Computed values

We ran SG4 on a (101̄0)-oriented surface of Sc₃NiAl₅ [P6̄2m] (17.3 Å film) and found that its density of states within about 0.2 eV of the Fermi level is 0.596 states/eV per atom. When C40 TaSi₂ [P6₄22] is calculated with HSE06, the density of states within about 0.2 eV of the Fermi level is 0.262 states/eV per atom. When a film, in (112̄0) orientation, of CoCu₂Al (about 8 Å thick, with Sn for the outermost Al) is calculated with r2SCAN, the density of states within about 0.2 eV of the Fermi level is 0.458 states/eV per atom, the spin polarisation near the Fermi level is -30.50 % and the largest spin moment on one atom is 1.807 μB. When a film, in (0001) orientation, of Mg₄PdAu₂ (about 15 Å thick (on the ordered crystal's own axes), with Ag for the outermost Mg) is calculated with rev-vdW-DF2, the density of states within about 0.2 eV of the Fermi level is 0.362 states/eV per atom. When a (101̄0)-oriented surface of Sr₂Au₃Ga₆ [P6̄2m] (6.8 Å film) is calculated with r2SCAN, the density of states within about 0.2 eV of the Fermi level is 0.384 states/eV per atom. We ran HSE06 on a film, in (100) orientation, of Mg₂Ag₂In (about 8 Å thick (on the ordered crystal's own axes), with Hg for the outermost Ag) (remark: doubtful) and found that its density of states within about 0.2 eV of the Fermi level is 0.316 states/eV per atom. We ran PBEsol on a (112̄0)-oriented surface of LaAuSi [P6̄m2] (10.8 Å film) and found that its density of states within about 0.2 eV of the Fermi level is 0.673 states/eV per atom. We ran optB88-vdW on a (100)-oriented surface of MgLaPdSi₂ [I4̄m2] (12.5 Å film) (remark: doubtful) and found that its density of states within about 0.2 eV of the Fermi level is 0.350 states/eV per atom. When the (001) surface of CrFe2Pd8 [C2/m] (11.6 Å film) is calculated with HISS (remark: not the ground state), the density of states within about 0.2 eV of the Fermi level is 0.261 states/eV per atom, the spin polarisation near the Fermi level is -18.45 % and the largest spin moment on one atom is 3.637 μB. When Hf₂ZnC [R3̄m] is calculated with r2SCAN+D3(BJ), the density of states within about 0.2 eV of the Fermi level is 0.411 states/eV per atom and the mean Fermi velocity is 4.475 10⁵ m/s. When the (101) surface of SrCuAsF [P4/nmm] (11.0 Å film) is calculated with PBEsol, the density of states within about 0.2 eV of the Fermi level is 0.402 states/eV per atom. We ran r2SCAN+rVV10 on a (110)-oriented surface of RhNiZn₂ [Fm3̄m] (8.2 Å film) and found that its density of states within about 0.2 eV of the Fermi level is 0.506 states/eV per atom. We ran r2SCAN on a (311)-oriented surface of L12 CrPt₃ [Pm3̄m] (7.0 Å film) and found that its density of states within about 0.2 eV of the Fermi level is 1.065 states/eV per atom, its spin polarisation near the Fermi level is 38.34 % and its largest spin moment on one atom is 3.483 μB. We ran r2SCAN+SOC on a (110)-oriented surface of La₂AsTe [P4/mmm] (9.4 Å film) (remark: doubtful) and found that its density of states within about 0.2 eV of the Fermi level is 0.325 states/eV per atom. We ran vdW-DF3-opt1 on Hf₆CuTe₂ [P6̄2m] and found that its density of states within about 0.2 eV of the Fermi level is 0.463 states/eV per atom. When a (001)-oriented surface of Sb₅Se₈ [F4̄3m] (5.8 Å film) is calculated with r2SCAN, the density of states within about 0.2 eV of the Fermi level is 0.351 states/eV per atom. We ran r2SCAN on a (001)-oriented surface of Ni₂SnSb [Pmmn] (13.5 Å film) and found that its density of states within about 0.2 eV of the Fermi level is 0.557 states/eV per atom. We ran PBEsol on a (010)-oriented surface of Sc₂NiAs [Amm2] (3.7 Å film) and found that its density of states within about 0.2 eV of the Fermi level is 1.141 states/eV per atom. When the (11-20) surface of TiMo2RuN4 [P-3m1] (7.1 Å film) is calculated with GAM (remark: doubtful: the average over energy may be far from the value at the Fermi level itself, and can even change the other way), the density of states within about 0.2 eV of the Fermi level is 0.683 states/eV per atom. We ran r2SCAN+rVV10 on a (101)-oriented surface of Th₂Ge [I4/mcm] (9.3 Å film) and found that its density of states within about 0.2 eV of the Fermi level is 0.967 states/eV per atom. We ran LDA on Rh₂CoAl₃ [P4/mmm] and found that its density of states within about 0.2 eV of the Fermi level is 0.336 states/eV per atom and its largest spin moment on one atom is 0.000 μB. We ran optB86b-vdW on the (11-20) surface of CrWCN [P3m1] (5.6 Å film) and found that its density of states within about 0.2 eV of the Fermi level is 0.559 states/eV per atom. When a film, in (110) orientation, of Ca₄Al₂N (about 8 Å thick (on the ordered crystal's own axes)) is calculated with HSE12s, the density of states within about 0.2 eV of the Fermi level is 0.339 states/eV per atom. When TiNb₂Ru₃ [P3̄m1] is calculated with r2SCAN+SOC, the density of states within about 0.2 eV of the Fermi level is 1.246 states/eV per atom. We ran HSE06 on a (112̄0)-oriented surface of RhTeS₂ [R3̄m] (10.6 Å film) and found that its density of states within about 0.2 eV of the Fermi level is 0.221 states/eV per atom. When TaPd2Cu [I4/mmm] is calculated with LDA, the density of states within about 0.2 eV of the Fermi level is 0.523 states/eV per atom and the mean Fermi velocity is 2.755 10⁵ m/s. When a (100)-oriented surface of Hf₃CoGe₂ [Pnma] (15.8 Å film) is calculated with HSEsol, the density of states within about 0.2 eV of the Fermi level is 0.462 states/eV per atom. We ran r2SCAN+SOC on ZrIrP [P-62m] and found that its density of states within about 0.2 eV of the Fermi level is 0.636 states/eV per atom. We ran r2SCAN on a (101̄0)-oriented surface of Ni₂Cu₇ [P3̄1m] (3.7 Å film) and found that its density of states within about 0.2 eV of the Fermi level is 0.411 states/eV per atom, its spin polarisation near the Fermi level is -15.97 % and its largest spin moment on one atom is 0.625 μB. When a (010)-oriented surface of Ba₃Ga₂Ge₂ [Immm] (10.0 Å film) is calculated with WC, the density of states within about 0.2 eV of the Fermi level is 0.599 states/eV per atom. When La₅Ag₄Al [P4/mmm] is calculated with LDA, the density of states within about 0.2 eV of the Fermi level is 1.009 states/eV per atom. We ran mBEEF on Ta₅WRu₄ [P4/mmm] and found that its density of states within about 0.2 eV of the Fermi level is 1.004 states/eV per atom.